First-principles data

Compound	Symmetry	Case	Theory	Result
tetragonal AgCuAl4	P4/mmm	-	MACE-MPA-0 (machine-learned potential)	lowest optical phonon at the zone centre (negative if imaginary) 74.18 cm⁻¹
orthorhombic Co3Pd	Imm2	ferromagnetic configuration	DFT-PBE	net moment 1.4 μB per atom